Simulation summary

Formula  Symmetry  Case  Functional  Remark  Binding energy of the complex (positive if association is favoured) [eV]
Cu  Fm-3m  Cl-H pair (Cl on Cu's site and interstitial H), 108-site supercell, 3.11 Å apart, sharing 3 host neighbours, H beside 6 Cu  DFT (r2SCAN)  not checked against measurements  0.057